Formula & Space group & Method & Result \\
\hline
Ce₂Th₃O₉ & I4̄m2 & r2SCAN+U & unsigned on-site spin magnetic moment (Ce, w/ SOC) 0.87 μB; net spin moment μS from a spin-orbit calculation 1.98 μB per formula unit \\
Cs₂UI₄Br₂ & P1̄ & r2SCAN+U & unsigned on-site spin magnetic moment (U, w/ SOC) 1.84 μB; net spin moment μS from a spin-orbit calculation 1.90 μB per formula unit \\
RaCaFe4O8 & P-31m & r2SCAN+U & unsigned on-site spin magnetic moment (Fe, w/ SOC) 3.66 μB \\
PuMnRuSi₂ & I4̄m2 & DFT (r2SCAN) & unsigned on-site spin magnetic moment (Pu, w/ SOC) 4.56 μB; unsigned on-site spin magnetic moment (Mn, w/ SOC) 3.13 μB \\